Calculated properties

When TiRu(110) on a NaF(100) substrate, lattice match 2 is calculated with r2SCAN+rVV10, the shortest distance across is 2.19 Å and the interface dipole is 2.92 eV.
We ran r2SCAN+rVV10 on MoSi2(001) on a SiC(110) (F-43m) substrate and found that its shortest distance across is 1.87 Å and its interface dipole is -0.692 eV.